Calculated properties

We ran PBEsol (partly with r²SCAN force constants) + T-matrix and Boltzmann transport on B incorporated on the Si sublattice in zinc blende SiC (charge -1, no free-carrier scattering, 1e20 defects/cm³) (remark: the same calculation in r2SCAN missed its lab check on dopants that give free carriers; the defect's scattering is probably a little low) and found that its lattice thermal conductivity κ_L at 300 K for a boundary mean free path of 20 nm is 33.5 W/mK, its lattice thermal conductivity κ_L at 300 K for a boundary mean free path of 100 nm is 91.8 W/mK and its lattice thermal conductivity κ_L at 300 K for a boundary mean free path of 1000 nm is 214 W/mK.
When the reaction Hf(HN(CH3)2)(NH2)* → Hf(NH2)* + HN(CH3)2* on Hf/N-terminated HfN(100) is calculated with r²SCAN+rVV10//rev-vdW-DF2 (remark: the same calculation in rev-vdW-DF2 missed its lab check; the program warned about an electronic state; no saddle, as the path falls straight to the products), the E_max(proposed path) − E(adsorbed reactant) is 0.67 eV.
We ran transition-state theory on optB88-vdW//r²SCAN+rVV10 on the reaction SiMe2(NMe2)2 → SiMe2(NMe2)* + NMe2* (SiMe2(NMe2)2 = bis(dimethylamino)dimethylsilane) on bare Cu(111) (0.88 nm² cell, gas at 10 Pa) (remark: r2SCAN+rVV10 missed its lab check on sticking probabilities; a lower path may exist; crowded by its periodic images; the product can fall back, so it assumes a further step that takes 1 s; with estimated vibrations) and found that its log10 of the net turnover frequency in s⁻¹ at 150 °C, neglecting competing reactions is -13.1, its log10 of the net turnover frequency in s⁻¹ at 250 °C, neglecting competing reactions is -13.5, its log10 of the net turnover frequency in s⁻¹ at 350 °C, neglecting competing reactions is -13.7 and its log10 of the net turnover frequency in s⁻¹ at 450 °C, neglecting competing reactions is -13.8.
We ran scalar-relativistic LDA on an isolated system of one neutral manganese atom and one neutral iodine atom (lowest electronic state found, relative to the separate atoms) (remark: not checked against measurements) and found that its potential energy of interaction with the atoms 2.2 Å apart is -2.740 eV.
We ran DFT-LDA on HfO2:Mg (Pca2₁, 3.12% cation-site substitution, 1.56% of O sites vacant for charge balance) ((001) film at +1% biaxial strain, one quasi-random Hf31MgO63 cell, single domain, axis 1 the long one and 3 along the polarization as counted from fluorite) (remark: not checked against measurements) and found that its elastic constant C44 is 88 GPa, its elastic constant C55 is 86 GPa and its elastic constant C66 is 123 GPa.
When the reaction SiH2OC(CH3)(CHC(CH3)(O))* → SiHOC(CH3)(CHC(CH3)(O))* + H* on Ni/Si-terminated NiSi(010) (axes b < a < c) is calculated with optB88-vdW//rev-vdW-DF2 (remark: the same calculation in rev-vdW-DF2 missed its lab check), the E_a from the adsorbed reactant is 0.12 eV.
We ran PBE0-D3(BJ)//ωB97X-D3(BJ) on the gas-phase abstraction Rh(MeCp)(chd) + H → Rh(cyclo[C(CH2)CHCHCHCH])(chd) + H2 (chd: 1,3-cyclohexadiene) (remark: the same calculation in ωB97M-V missed its lab check on activation energies) and found that its activation enthalpy at 298 K relative to the separated reactants on the doublet surface is 12.1 kJ mol⁻¹.
When Ta in Im-3m is calculated with GGA-PBEsol (remark: not checked against measurements), the specific Sharvin conductance, (001) plane is 1.85 ×10¹⁵ S/m², the specific Sharvin conductance, (110) plane is 1.80 ×10¹⁵ S/m², the specific Sharvin conductance, (111) plane is 1.81 ×10¹⁵ S/m² and the orientation-averaged ballistic conductance per unit area is 1.82 ×10¹⁵ S/m².